LaNi5Si3 (Cmcm) by DFT (r2SCAN) → states at the Fermi level 0.42 per eV per atom
YbAg3Al2 (Cmmm) by DFT (r2SCAN) → states at the Fermi level 0.57 per eV per atom
Sr2CaZn2Ge2 (R-3m) by r2SCAN+rVV10 → states at the Fermi level 0.32 per eV per atom
ZrNbMo14 (Cmmm) by DFT (r2SCAN) → states at the Fermi level 0.51 per eV per atom
CrSbS2 (Pc) by r2SCAN+rVV10 → states at the Fermi level 0.16 per eV per atom
Y4Pd3Ag (Pmm2) by DFT (r2SCAN) → states at the Fermi level 0.65 per eV per atom
Co2NbIn (P4/mmm) by DFT (r2SCAN) → states at the Fermi level 0.47 per eV per atom
HfTiAs2 (P-6m2) by DFT (r2SCAN) → states at the Fermi level 0.39 per eV per atom